{"formula": "the reaction CH3C(O)2CHC(CH2)O* + O* → CH3C(O)2CHC(CH)O* + OH* on Ru(10-11)", "xc": "r2SCAN+rVV10//rev-vdW-DF2", "remark": "the same calculation in rev-vdW-DF2 missed its lab check; close to its periodic image, so may depend on the cell's size", "E_a relative to separately adsorbed reactants [eV]": 1.61}
{"formula": "the reaction MoO(OH)Br2* + H* → MoOBr2* + H2O* on Mo(110)", "xc": "RPBE//rev-vdW-DF2", "remark": "only an estimate, as no saddle converged; further bonds break past the saddle", "E_a relative to separately adsorbed reactants [eV]": 1.17}